Computed values

Bi3 O1 Se3 (No. 176), F on the O site, site fraction 1/4
functional: DFT (PBEsol)
remark: doubtful
density of states N(E) averaged over approximately E_F ± 0.4 eV: 0.392 states/eV per atom

Ga1 Mg2 O6 Pt1 (No. 146), Cd on the Ga site, site fraction 1/4
functional: HSEsol
density of states N(E) averaged over approximately E_F ± 0.4 eV: 0.283 states/eV per atom